First-principles data

Crystal	System	Theory	Distance of the antimony atom from its nominal lattice position [angstrom]
hexagonal GaN	Sb_Ga, net charge: +1, unpaired electrons: 1	DFT-r2SCAN	0.01